DFT results

[r2SCAN+rVV10] bilayer of MoSSe (Se-Mo-S from the bottom) over MoSSe (S-Mo-Se from the bottom) along the sliding path from AbA BcB to AbA CaC, in-plane lattice strained +2% along both axes, site letters run upward, cations lowercase and anions uppercase (remark: not checked against measurements): sliding barrier per area ΔE/A = 1.551 meV/Å², max. interlayer shear stress = 412 MPa, single-layer 2D elastic constant C11 = 114.5 N/m, single-layer 2D elastic constant C12 = 28.1 N/m